Computed values

Mg2YPd3 (space group P4/mmm) by HSE06 (remark: without LO-TO splitting) -> highest-frequency Γ mode without LO–TO splitting 273 cm-1
CdHgS2 (cadmium mercury sulfide) (space group P-4m2, no. 115) by Stillinger-Weber (force field) (remark: without LO-TO splitting) -> highest-frequency Γ mode without LO–TO splitting 376 cm-1
WMo2S2Se4 (space group Cm, no. 8) by PET-OMat-S+D3(BJ) (machine-learned potential) (remark: without LO-TO splitting) -> highest-frequency Γ mode without LO–TO splitting 410 cm-1
KZrAsO5 (space group C2/c, no. 15) by PBEsol (remark: without LO-TO splitting) -> highest-frequency Γ mode without LO–TO splitting 885 cm-1